amorphous In-Ga mixed oxide with a molar In-to-Ga ratio of 1:2, O atom (neighbours Ga at 1.81 Å (which has 4 O), Ga at 1.95 Å (5 O), In at 2.22 Å (6 O); 2.66 Å from the defect) at an O vacancy (charge 0; the missing O was bonded to 1 In and 3 Ga; nearest metals Ga at 1.6 Å, Ga at 1.7 Å, Ga at 2.3 Å, In at 2.7 Å and Ga at 3.2 Å) / r2SCAN with a full core hole (remark: such values missed their lab check; a learned potential made the glass) / defect-induced shift of the same atom's O K-edge onset: -0.54 eV / O K-edge absorption centroid shift relative to the same atom without the defect: -0.18 eV
a-InGaZnO4 at a low density of 5.53 g/cm³, O atom (neighbours Ga at 1.91 Å (which has 4 O), Zn at 1.98 Å (4 O), Zn at 2.12 Å (4 O), Zn at 2.13 Å (5 O); 2.46 Å from the defect) at an O vacancy (charge +2; the missing O was bonded to 1 In, 1 Ga and 2 Zn; nearest metals Zn at 1.5 Å, Ga at 2.3 Å, In at 2.4 Å, Ga at 3.2 Å and Zn at 3.3 Å) / r2SCAN with half a core hole (remark: such values missed their lab check; a learned potential made the glass) / defect-induced shift of the same atom's O K-edge onset: -0.28 eV / O K-edge absorption centroid shift relative to the same atom without the defect: -0.68 eV